Simulation summary

compound & space group & theory & computed bandgap [eV] & expt. \\
\hline
Sc2GaB2 & #187 & DFT (r2SCAN) & 0.0 & - \\
wurtzite MgSe & #186 & DD-RSH-CAM with spin-orbit coupling & 4.5 & MgSe (zincblende, F-43m): band gap 4.0 eV \\
Sr2N2S & #131 & hybrid DFT (HSE06) & 2.0 & - \\
Cd4AsPI2 & #121 & hybrid DFT (HSE06) & 1.6 & - \\
FeCN3H6S2 & #15 & HSE06+D3 & 2.9 & - \\
PbY2ZrO6 & #146 & hybrid DFT (HSE06) & 4.4 & - \\
HfWO4 & #14 & DFT (r2SCAN) & 0.4 & - \\
AcS2 & C2/m & hybrid DFT (HSE06) & 1.6 & - \\
Al3O3N & #166 & DFT (r2SCAN) & 5.0 & - \\
Ca7Cd25Al16As16S32 & #160 & hybrid DFT (HSE06) & 1.8 & - \\
LiAg2VO4 & Pmn21 & DFT (r2SCAN) & 1.8 & - \\
Ca2MgBe6Al3P9 & #173 & hybrid DFT (HSE06) & 1.3 & - \\